Computed values

otherwise H-covered Si(001)-2×1, reaction Si3H8(g) → Si2H5* + SiH3* (dissociative adsorption) at neighbouring atoms of two dimers in one row (bare Si and bare Si), 2.36 nm² cell by transition-state theory on RPBE//r²SCAN+rVV10 (remark: r2SCAN+rVV10 missed its lab check on barriers) → log10(rate/s⁻¹) per free site from the gas at 1 Torr, 400 °C -3.8, log10(rate/s⁻¹) per free site from the gas at 1 Torr, 600 °C -2.7, log10(rate/s⁻¹) per free site from the gas at 1 Torr, 800 °C -1.9, log10(rate/s⁻¹) per free site from the gas at 1 Torr, 1000 °C -1.4
hydroxylated α-cristobalite SiO2(101) with 4.9 single silanols per nm², reaction O-HfBr3* + H2S → O-HfBr2(SH)* + HBr (co-reactant's ligand exchange; following O-H* + HfBr4 → O-HfBr3* + HBr; the grafted Hf is bonded to one O and one OH of the surface), 1.63 nm² cell by transition-state theory on ωB97M-V//r²SCAN+rVV10 (remark: r2SCAN+rVV10 missed its lab check on barriers; the products lie above the transition state) → log10(rate/s⁻¹) per free site from the gas at 1 Torr, 100 °C -8.0, log10(rate/s⁻¹) per free site from the gas at 1 Torr, 200 °C -6.0, log10(rate/s⁻¹) per free site from the gas at 1 Torr, 300 °C -4.7, log10(rate/s⁻¹) per free site from the gas at 1 Torr, 400 °C -3.7, log10[k(100 °C)/s⁻¹], starting from the adsorbed state -3.5, log10[k(200 °C)/s⁻¹], starting from the adsorbed state -0.3
clean Si(001)-2×1, reaction H2O(g) → OH* + H* (dissociative adsorption; OH goes to the Si atom and H to the Ge atom) at neighbouring atoms of two dimers in one row (bare Si and bare Ge), 2.36 nm² cell by transition-state theory on HSE06-D3(BJ)//r²SCAN+rVV10 (remark: r2SCAN+rVV10 missed its lab check on barriers; the path was followed in a higher electronic state) → log10(rate/s⁻¹) per free site from the gas at 1 Torr, 400 °C 4.0, log10(rate/s⁻¹) per free site from the gas at 1 Torr, 600 °C 3.6, log10(rate/s⁻¹) per free site from the gas at 1 Torr, 800 °C 3.3, log10(rate/s⁻¹) per free site from the gas at 1 Torr, 1000 °C 3.2
β-Si3N4(0001) with 6.0 NH2 and 6.0 NH per nm², etch step (*N)2(*NH)Si(CF3) + HCl(g) → (*N)2(*NH)SiCl + CHF3(g) (HCl replacing CF3), 1.50 nm² cell by transition-state theory on HSE06-D3(BJ)//r²SCAN+rVV10 with a CCSD(T) cluster correction (remark: r2SCAN+rVV10 missed its lab check on barriers) → log10(r/s⁻¹) for barrier crossing per vacant site from the gas at 1 Torr and 25 °C -36.6, log10(r/s⁻¹) for barrier crossing per vacant site from the gas at 1 Torr and 250 °C -19.5, log10(r/s⁻¹) for barrier crossing per vacant site from the gas at 1 Torr and 600 °C -10.3, log base 10 of the per-second reaction rate constant of the adsorbed species at 25 °C -30.7, log base 10 of the per-second reaction rate constant of the adsorbed species at 250 °C -12.4
otherwise H-covered Ge(110), reaction GeH4(g) → GeH3* + H* (dissociative adsorption) at two bonded surface atoms (bare Ge and bare Ge), 1.36 nm² cell by transition-state theory on HSE06-D3(BJ)//r²SCAN+rVV10 with a CCSD(T) cluster correction (remark: r2SCAN+rVV10 missed its lab check on barriers) → log10(rate/s⁻¹) per free site from the gas at 1 Torr, 300 °C -2.7, log10(rate/s⁻¹) per free site from the gas at 1 Torr, 400 °C -1.8, log10(rate/s⁻¹) per free site from the gas at 1 Torr, 500 °C -1.2, log10[k(300 °C)/s⁻¹], starting from the adsorbed state 4.0, log10[k(400 °C)/s⁻¹], starting from the adsorbed state 5.2, log10[k(500 °C)/s⁻¹], starting from the adsorbed state 6.1